DFT results

the study of a defect in DD-RSH-CAM (with r²SCAN+rVV10's lattice and size correction) gives antisite Cs on the Dy sublattice in monoclinic Dy5CsS8 [C2/m, #12] (remark: 4f levels left out) an acceptor charge transition level (CTL) of the defect above E_V in DD-RSH-CAM of 1.73 eV.

the study of a defect in DD-RSH-CAM (with r²SCAN+rVV10's lattice and size correction) gives a substitutional Pd impurity at the Ag site in cubic Ag3Ge5P6 [I-43m, #217] an acceptor charge transition level (CTL) of the defect above E_V in DD-RSH-CAM of 0.26 eV and a min(E_T − E_V, E_C − E_T) for the deepest defect level in DD-RSH-CAM of 0.26 eV.

the study of a defect in DD-RSH-CAM (with r²SCAN+rVV10's lattice and size correction) predicts that Ge on Te's site in Ag2HgGeTeS3 [Cm] has an acceptor charge transition level (CTL) of the defect above E_V in DD-RSH-CAM of 0.92 eV and a min(E_T − E_V, E_C − E_T) for the deepest defect level in DD-RSH-CAM of 0.15 eV.

the study of a defect in DD-RSH-CAM (with r²SCAN's lattice and size correction) gives interstitial Cu in B4C [Cm] an acceptor charge transition level (CTL) of the defect above E_V in DD-RSH-CAM of 3.38 eV.

the study of a defect in DD-RSH-CAM (in r²SCAN's lattice) predicts that a substitutional Al impurity at the Si site in 8H-silicon carbide has an acceptor charge transition level (CTL) of the defect above E_V in DD-RSH-CAM of 0.73 eV and a min(E_T − E_V, E_C − E_T) for the deepest defect level in DD-RSH-CAM of 0.73 eV.

the study of a defect in DD-RSH-CAM (with r²SCAN+rVV10's lattice and size correction) gives N on Se's site in beta-GaSe [P63/mmc] an acceptor charge transition level (CTL) of the defect above E_V in DD-RSH-CAM of 0.58 eV and a min(E_T − E_V, E_C − E_T) for the deepest defect level in DD-RSH-CAM of 0.58 eV.